rev-vdW-DF2 run on surface reaction Zn(C2H5)Cl_ads → Zn(C2H5)_ads + Cl_ads on single-crystal Ir(111) finished: Zn-Cl bond length in the transition state (breaking bond) = 3.69 Å, magnitude of the TS imaginary frequency with the slab atoms held fixed = 52 cm-1, q_Bader(ads) at the TS = 0.00 e, ZPVE correction to the forward barrier height = 0.00 eV
rev-vdW-DF2 run on the reaction ZnCl* → Zn* + Cl* on W(110) (remark: the saddle is mainly another motion than the bond's breaking) finished: Zn-Cl bond length in the transition state (breaking bond) = 2.44 Å, magnitude of the TS imaginary frequency with the slab atoms held fixed = 36 cm-1, q_Bader(ads) at the TS = -0.42 e, ZPVE correction to the forward barrier height = 0.00 eV
rev-vdW-DF2 run on ZnCl* + H* → Zn* + HCl* on the Cu(111) surface finished: Zn-Cl bond length in the transition state (breaking bond) = 4.42 Å, Cl-H separation at the saddle point for the nascent bond = 1.61 Å, magnitude of the TS imaginary frequency with the slab atoms held fixed = 687 cm-1, q_Bader(ads) at the TS = -0.13 e, ZPVE correction to the forward barrier height = -0.11 eV